Q: What does ωB97X-D3(BJ) give for an intermediate in the gas-phase formation of SiHBr₃ and AlH₂Br from SiBr₄ and AlH₃ via ligand exchange (singlet, with both the old and the new bonds)?
A: The d(Al–Br) for the bond formed by the reaction is 2.45 angstrom and the MBO(Al–Br) for the bond formed during the reaction is 0.60.

Task: estimate the ωB97X-D3(BJ) result for gaseous AlBr2⁻ (singlet, anion of: aluminium dibromide).
Answer: distance from the aluminum centre to a ligand bromine atom 2.452 angstrom and θ(Br–Al–Br) 98 °

Q: What does ωB97X-D3(BJ) give for an intermediate in the gas-phase formation of NbBr₄I and AlBrI₂ from NbBr₅ and AlI₃ via ligand exchange (singlet, with both the old and the new bonds)?
A: The d(Al–Br) for the bond formed by the reaction is 2.38 angstrom and the MBO(Al–Br) for the bond formed during the reaction is 0.73.

Task: estimate the ωB97X-D3(BJ) result for an intermediate in the gas-phase formation of NbBr₄Cl and Al(CH₃)₂Br from NbBr₅ and Al(CH₃)₂Cl via ligand exchange (singlet, with both the old and the new bonds).
Answer: d(Al–Br) for the bond formed by the reaction 2.45 angstrom and MBO(Al–Br) for the bond formed during the reaction 0.55

Task: estimate the ωB97X-D3(BJ) result for the TS of the ligand exchange SiBr₄(g) + AlH(CH₃)₂(g) → SiHBr₃(g) + Al(CH₃)₂Br(g) (singlet path, step 1 of 2).
Answer: d(Al–Br) for the bond formed by the reaction 2.62 angstrom and MBO(Al–Br) for the bond formed during the reaction 0.34

Q: What does ωB97X-D3(BJ) give for the entrance-channel complex of the gas-phase TaBr₅ + AlI₃ → TaBr₄I + AlBrI₂ exchange reaction (singlet)?
A: The d(Al–Br) for the bond formed by the reaction is 2.52 angstrom and the MBO(Al–Br) for the bond formed during the reaction is 0.56.

Task: estimate the ωB97X-D3(BJ) result for the entrance-channel complex of the gas-phase MoO₂Br₂ + Al(CH₃)₂Cl → MoO₂BrCl + Al(CH₃)₂Br exchange reaction (singlet).
Answer: d(Al–Br) for the bond formed by the reaction 4.33 angstrom and MBO(Al–Br) for the bond formed during the reaction 0.00

Q: What does ωB97X-D3(BJ) give for the TS of the ligand exchange SiBr₄(g) + AlCl₃(g) → SiBr₃Cl(g) + AlBrCl₂(g) (singlet path)?
A: The distance between the Al and Br atoms of the bond being made is 2.37 angstrom and the MBO of the forming Al–Br bond is 0.76.

Task: estimate the ωB97X-D3(BJ) result for gaseous AlBr3(py)⁻ (doublet, anion of: tribromo(pyridine)aluminium).
Answer: distance from the aluminum centre to a ligand bromine atom 2.309 angstrom, r(Al-N) 1.853 angstrom, narrowest Br–Al–Br angle 108 °, largest bromine–aluminum–bromine bond angle 110 ° and bond angle ∠(Br–Al–N) 109 °